First-principles data

Within rVV10, a two-dimensional crystal of ZrSn$_{3}$S$_{7}$Se [Pm] (2 monolayers) (remark: doubtful: the gap is so narrow that the bands may be inverted) is found to have a hole effective mass m$_{h}$* harmonically averaged over directions of 0.328 m₀.

Within r²SCAN, SrCaMgPBi [Cmc2$_{1}$] is found to have a hole effective mass m$_{h}$* harmonically averaged over directions of 0.353 m₀.

Ag$_{2}$BiSbF$_{8}$ [I4/mmm] was studied in rMS-RPBEl (remark: doubtful), where its hole effective mass m$_{h}$* harmonically averaged over directions equals 7.060 m₀.

A two-dimensional crystal of SnGeO$_{3}$ [P2$_{1}$/c] (1L nanosheet) was studied in rVV10, where its hole effective mass m$_{h}$* harmonically averaged over directions equals 1.126 m₀.